{"compound": "a free-standing (110) film of 8 cation layers cut from polar orthorhombic (Pca21) Hf0.5Zr0.5O2", "system": "polar axis c, Hf and Zr in alternate planes, with 1 NH3 taken up on each face per 37 Å² cell", "method": "r2SCAN+rVV10", "remark": "not checked against measurements; sensitive to the arrangement of H", "magnitude of the vacuum-level step across the film [eV]": 0.00, "IP − IP_bare (each from the bulk valence band edge and averaged over both faces) [eV]": 0.04}
{"compound": "gaseous TiCl3I", "system": "name: trichloroiodotitanium", "method": "binary-encounter-Bethe (BEB) theory on Hartree-Fock orbitals with an ωB97M-V threshold", "remark": "not checked against measurements; Hartree-Fock's electronic state may differ from DFT's", "ionization rate constant Kiz for Maxwellian electrons at Te = 2 eV [m³/s]": 4.4e-16, "ionization rate constant Kiz for Maxwellian electrons at Te = 3 eV [m³/s]": 3.7e-15, "ionization rate constant Kiz for Maxwellian electrons at Te = 5 eV [m³/s]": 2.4e-14, "ionization rate constant Kiz for Maxwellian electrons at Te = 10 eV [m³/s]": 1.2e-13}
{"compound": "an isolated pair of neutral Li and Hf atoms", "system": "lowest electronic state found, classical scattering by the repulsive part of the potential, by centre-of-mass energy", "method": "scalar-relativistic MP2", "remark": "not checked against measurements", "transport cross-section σtr at E = 100 eV [Å²]": 2.11, "transport cross-section σtr at E = 300 eV [Å²]": 1.12, "transport cross-section σtr at E = 1000 eV [Å²]": 0.505, "transport cross-section σtr at E = 3000 eV [Å²]": 0.214}
{"compound": "monoclinic (P21/c) Hf0.5Zr0.5O2 with Ca on 3.12% of the cation sites and compensating vacancies on 1.56% of the O sites", "system": "clamped to the polar phase's (001) plane at 0% biaxial strain, in its own lowest orientation, one quasi-random Zr16Hf15CaO63 cell", "method": "HSE06 on r2SCAN+rVV10 geometries", "remark": "not checked against measurements", "E_HOMO − E_HOMO(polar Pca2_1 film), anion-aligned [eV]": -0.06, "lowest unoccupied level relative to that of the polar Pca21 film, aligned at the anions [eV]": 0.18}
{"compound": "polar orthorhombic (Pca21) Hf0.5Zr0.5O2 with La on 6.25% of the cation sites and compensating vacancies on 1.56% of the O sites", "system": "clamped to the polar phase's (111) plane at +3% biaxial strain, in its own lowest orientation, one quasi-random Hf15Zr15La2O63 cell", "method": "DFT-PBEsol", "remark": "not checked against measurements", "energy relative to the polar o-phase (Pca2_1) film [meV per formula unit]": 0.0}
{"compound": "m-phase ZrO2 (P21/c) containing scandium at 12.5% and niobium at 12.5% of all cations", "system": "cell and ions relaxed to zero stress, single Zr24Sc4Nb4O64 SQS cell", "method": "DFT (LDA)", "remark": "not checked against measurements", "smallest pseudocubic lattice constant [Å]": 5.050, "intermediate-length cell edge in the pseudocubic setting [Å]": 5.152, "maximum pseudocubic lattice parameter [Å]": 5.208}
{"compound": "amorphous InGaZnO4", "system": "O atom (bonded to 2 In, 1 Ga and 1 Zn; 2.92 Å from the defect) at an O vacancy holding one H (charge +1; as H on metal; the missing O was bonded to 3 In and 1 Ga; nearest metals Ga at 1.9 Å, In at 2.2 Å, In at 2.4 Å, In at 2.6 Å and Ga at 3.6 Å)", "method": "DFT-r2SCAN", "remark": "such values missed their lab check; a learned potential made the glass; the sign means little, as η is near 1", "C_Q(¹⁷O) [MHz]": -1.12, "asymmetry parameter η of the electric field gradient tensor": 0.99}
{"compound": "CH2F2 adsorbed on Si0.5Ge0.5(100)-(2×1), with one H on each dimer atom", "system": "coverage 0.82 per nm², intact", "method": "ωB97M-V//r2SCAN+rVV10", "remark": "not checked against measurements; one random arrangement of the alloy", "E_ads (negative for stable adsorption) [eV]": -0.25}
{"compound": "F adsorbed on Ru(0001)", "system": "F adlayer at 10.5 at./nm² (6 at./cell), energetically preferred site of the most weakly held atom, rest of the layer still on the surface", "method": "rev-vdW-DF2", "lowest of the three F normal-mode frequencies in a rigid host [cm⁻¹]": 141, "frequency ν of the second stiffest of the three localized F modes with the host held fixed [cm⁻¹]": 170, "F vib. freq. (fixed host, max. of 3 modes) [cm⁻¹]": 345}
{"compound": "clean Si(001)-(2×1) with rebonded SB steps", "system": "reaction BH3(g) → BH2* + H* (dissociative adsorption) at the two atoms of the upper terrace's last dimer (bare Si and bare Si), 4.73 nm² slab cell", "method": "rev-vdW-DF2//r2SCAN+rVV10", "remark": "r2SCAN+rVV10 missed its lab check on barriers; the steps were kept buckled, though a level form with spins is lower in some methods", "ΔE‡ (from the adsorbed state) [eV]": 0.09, "relative energy of the transition state (zero = separated reactants) [eV]": -1.81, "barrier for the reverse reaction [eV]": 0.03}
{"compound": "amorphous phase of In-Ga-Zn-O with 4:2:3 cation stoichiometry", "system": "O atom (neighbours Ga at 1.93 Å (which has 3 O), Ga at 1.96 Å (4 O), Zn at 1.99 Å (4 O), In at 2.26 Å (5 O); 2.81 Å from the defect) at an O vacancy holding one H (charge +1; as H on metal; the missing O was bonded to 1 In, 1 Ga and 2 Zn; nearest metals Ga at 1.7 Å, Zn at 2.1 Å, In at 2.5 Å, Zn at 2.8 Å and Zn at 3.5 Å)", "method": "DFT-r2SCAN", "remark": "such values missed their lab check; a learned potential made the glass", "C_Q(¹⁷O) [MHz]": 4.18, "asymmetry parameter η of the electric field gradient tensor": 0.66}
{"compound": "gas-phase reaction ZnH2 + HF → ZnHF + H2", "method": "ωB97M(2)//PBE0-D3(BJ)", "remark": "not checked against measurements", "ΔH(298 K) of reaction [kJ/mol]": -74.1}
{"compound": "bare W(110)", "system": "HfCl4 adsorbed on a full inhibitor layer of 1,3-diisopropylimidazol-2-ylidene (bound by IiPr → C9H15N2* + ½ H2; 1.3 per nm²), less one molecule per cell,, 1.48 nm² cell", "method": "transition-state theory on rev-vdW-DF2//r2SCAN+rVV10", "remark": "not checked against measurements; with estimated vibrations", "Arrhenius activation energy of molecular desorption at 250 °C [eV]": 2.83, "log10 of the first-order rate constant for molecular desorption in s⁻¹ at 150 °C": -15.4, "log10 of the first-order rate constant for molecular desorption in s⁻¹ at 250 °C": -9.0, "log10 of the first-order rate constant for molecular desorption in s⁻¹ at 350 °C": -4.6}
{"compound": "amorphous Si3N4 with 4.3 NH2 and 4.3 NH per nm², carrying the product of Ru(dmbd)(CO)3 → Ru(dmbd)(CO)2* + CO", "system": "reaction Ru(dmbd)(CO)2* + H2 → Ru(dmbd)(CO)2(H2) (which leaves the surface), lateral cell area: 1.16 nm²", "method": "optB88-vdW//r2SCAN+rVV10", "remark": "not checked against measurements; its edge-sharing tetrahedra may be unusually reactive; one patch of a glass that a learned potential made; the slab has a lower form", "barrier height measured from the adsorbed state [eV]": 1.07, "ΔETS (vs. separated reactants) [eV]": 0.97, "adsorbed-product state energy with respect to the isolated reactants [eV]": 0.47, "ΔE_rxn (separated reactants → separated products) [eV]": 1.25, "desorption energy E_des of the gas-phase product [eV]": 0.78}
{"compound": "O at the Σ9 (114)[1-10] symmetric tilt grain boundary in fcc Ir", "system": "one solute atom per 1.25 nm²", "method": "DFT-r2SCAN", "remark": "only its sign was checked against measurements; the parted cell's thin grains changed as it relaxed", "ΔW_sep per solute atom (Rice-Wang), solute at the most stable site of either fracture surface, negative for embrittlement [eV]": -2.53, "ΔW_sep per unit area with the solute on its preferred fracture surface, at the most stable site [J/m2]": -0.32}
{"compound": "orthorhombic Ca3Rh8B6", "space_group": "Fmmm, No. 69", "system": "r2SCAN-relaxed structure, a < b < c", "method": "r2SCAN + Boltzmann transport with a constant mean free path", "remark": "this method missed its lab check", "apparent carrier conc. n_Hall at 295 K (from magnitude of avg. RH) [×10²² cm⁻³]": 1.80, "μH/λ at 295 K (mean free path λ in nm) [cm2/V·s]": 1.63}
{"compound": "polar orthorhombic (Pca21) ZrO2 with Al on 6.25% of the cation sites and compensating vacancies on 1.56% of the O sites", "system": "(001) film at +1% biaxial strain, one quasi-random Zr30Al2O63 cell, lowest unconstrained path found for polarization reversal in 32 formula units", "method": "HSE06 on r2SCAN+rVV10 geometries", "calculated Eg (at the transition state) [eV]": 5.11}
{"compound": "orthorhombic Lu2AlSi2", "space_group": "Immm, No. 71", "system": "r2SCAN-relaxed structure, a < b < c", "method": "DFT-HSE06", "average carrier speed at the Fermi level [×10⁵ m/s]": 6.87}
{"compound": "normal spinel magnesium aluminate", "system": "sodium at an interstitial site", "method": "HSE06 + a hydrogenic model with r2SCAN's band mass", "remark": "a lower state may be missing; the host's gap may be too narrow; this method missed its lab check", "(+1/0) donor level above the valence band [eV]": 7.10, "donor ionization energy (+1/0) [eV]": 0.08}
{"compound": "Al2O3/cation-terminated In0.5Ga0.5As(001)", "system": "O vacancy (charge 0; 5.8 Å into the amorphous Al2O3 from the interface; nearest its centre are Al at 1.4 Å, Al at 1.7 Å and O at 2.6 Å) in a stack", "method": "PBEsol on HSE06 geometries", "remark": "atoms' shifts narrowly missed their lab check; one small model of the interface; the alloy is an ordered stand-in", "defect-induced initial-state O 1s binding-energy shift for one atom 2.8 Å from the defect center (3rd highest value among 3 site types at that distance) [eV]": -0.14, "defect-induced ΔEB(O 1s) (initial state, one atom 2.8 Å from the defect center, 2nd highest of 3 distinct values there) [eV]": -0.01, "defect-induced O 1s BE shift without final-state effects (one atom 2.8 Å from the defect center, maximum signed value of the 3 site types there) [eV]": 0.06, "O 1s ΔBE due to the defect (initial state, single atom, r = 2.9 Å from the defect centre) [eV]": 0.13, "O 1s ΔBE due to the defect (initial state, single atom, r = 3.1 Å from the defect centre) [eV]": 0.00, "Al 2p ΔBE due to the defect (initial state, single atom, r = 3.1 Å from the defect centre) [eV]": 0.05}
{"compound": "amorphous phase of In-Ga-Zn-O with 3:1:1 cation stoichiometry", "system": "O atom (bonded to 2 In and 2 Ga at 1.93 to 2.27 Å), defect-free, melt-quenched sample 1", "method": "LAK on r2SCAN geometries", "remark": "such values missed their lab check; a learned potential made the glass", "C_Q(¹⁷O) [MHz]": 2.44}
{"compound": "the gas-phase dissociation SiBr4⁻ → SiBr3⁻ + Br", "method": "ωB97M-V//ωB97X-D3(BJ)", "remark": "not checked against measurements", "energy change on dissociation at 0 K [eV]": 1.74}
{"compound": "oxygen vacancy near the Al2O3/Al0.25Ga0.75N(0001) interface", "system": "0.8 Å into the amorphous Al2O3 from interface 1, the Ga face, (0001), of Al0.25Ga0.75N against Al2O3, total charge 0, reaction: the O vacancy + H2 → 2 H on its cations", "method": "DFT-HSE06", "remark": "one path at one site in one model; an end point may not be fully relaxed; the path dips below its end; the products have a lower arrangement; not checked against measurements", "final-state energy relative to the isolated neutral site and gas-phase H2 [eV]": 0.65}
{"compound": "parallel bilayer of WS2 on MoS2 midway between AbA BcB and AbA CaC stacking", "system": "site order bottom to top, uppercase = anion, coherently strained layers", "method": "optB86b-vdW", "remark": "not checked against measurements", "electrostatic potential step Δφ across the slab (vacuum above minus below) [mV]": 30.6}